We ran DD-PBE0 on an O vacancy in amorphous InGaZnO4 of low density (5.53 g/cm³) (168-atom sample no. 8, Fermi level at the conduction band minimum, against ½O2) (remark: a learned potential made the glass; not checked against measurements) and found that its formation energy at the most stable site (charge +2) is 3.81 eV and its formation energy at the most stable site (charge 0) is 2.66 eV.